Ru1 Y3 (111) surface (No. 62)
functional: DFT-r2SCAN
surface energy: 1.14 J/m²

Hg1 K2 Se4 Sn1 (110) surface (No. 121)
functional: DFT-r2SCAN
surface energy: 0.23 J/m²

C15 CaPt2 (Fd-3m), (211) surface
functional: DFT-r2SCAN
surface energy: 1.46 J/m²

Mg2AsN3 (Cmc21), (010) surface
functional: DFT-r2SCAN
surface energy: 1.51 J/m²

Ag1 Te1 Tl1 (201) surface (No. 62)
functional: DFT-r2SCAN
surface energy: 0.25 J/m²

Ag1 Al1 Fe2 Te4 (100) surface (No. 121)
functional: r2SCAN+rVV10
surface energy: 0.65 J/m²

TeSeO4 (Ima2), (10-1) surface
functional: DFT-r2SCAN
surface energy: 0.40 J/m²

As3 Mg4 Na1 (001) surface (No. 123)
functional: DFT-r2SCAN
remark: may be polar
surface energy: 0.62 J/m²

Ca1 Li1 Mg1 N3 Si1 (11$\bar{1}$) surface (No. 12)
functional: DFT-r2SCAN
surface energy: 1.33 J/m²

Cu1 S1 Sm2 (010) surface (No. 63)
functional: r2SCAN+rVV10
surface energy: 0.95 J/m²

ordered MgTe$_{0.75}$Se$_{0.25}$ (230) surface (No. 31)
functional: DFT-r2SCAN
surface energy: 0.38 J/m²

anti-K2NiF4-type Ba$_4$As$_2$O (110) surface
functional: r2SCAN+rVV10
remark: may be polar
surface energy: 1.01 J/m²

ScF3 (Pm-3m), (100) surface
functional: r2SCAN+rVV10
surface energy: 0.74 J/m²

Ag1 Cu1 Ge1 Te4 Zn1 (121) surface (No. 82)
functional: DFT-r2SCAN
surface energy: 0.35 J/m²

Al2 Ge1 N4 Zn1 (120) surface (No. 31)
functional: DFT-r2SCAN
surface energy: 2.12 J/m²

Co2 Zn1 Zr2 (211) surface (No. 127)
functional: DFT-r2SCAN
surface energy: 1.88 J/m²